DFT results

| Crystal | Space group | System | Method | Remark | Result |
|---|---|---|---|---|---|
| PtAl | P213 | O at a vacancy of Pt near Pt on Al's site | r2SCAN | not checked against measurements | formation energy relative to that of off-center O on Al's site -1.19 eV |
| β-SiC | - | Zn replacing Si (ZnSi), 3C polytype, charge +1, spin 3/2, about Td symmetry, nucleus: Si with 4 C at 1.88 to 1.89 Å, 3.59 Å from the atom with the most spin, mean of 6 alike | DD-PBE0 on HSE06 geometries | - | spin-up minus spin-down electron count in the atom's Voronoi cell 0.000 electrons |
| hydroxylated anatase TiO2(001) slab with 4.7 terminally bound OH per nm² of surface | - | O atom (bonded to Mo) of intact adsorbed MoOCl4, θ = 0.78 nm⁻² | HSE06 ΔSCF on r²SCAN+rVV10 geometries | not checked against measurements; the real surface's full reconstruction is left out; less sure, as electrons probably drifted into a level that the hole pulls down | E_B(O 1s) − E_B(O 1s, O bonded to Mo in MoOCl4 gas) -1.53 eV |
| Zn_4 cluster on low-cristobalite SiO2(101) with 4.9 single silanol groups per square nanometre | - | most stable configuration found, no reaction with the surface | PBEsol | the same calculation in r2SCAN+rVV10 missed its lab check | island binding energy per atom with respect to well-separated adatoms (> 0 if bound) 0.40 eV; E_detach (one atom to an isolated adatom) 1.02 eV; E_form per atom (vs. bulk metal) 1.12 eV; per-atom atomisation energy of the adsorbed cluster into gas-phase atoms, leaving the clean slab 0.46 eV; energy to split into supported clusters of 2 and 2 atoms 1.30 eV |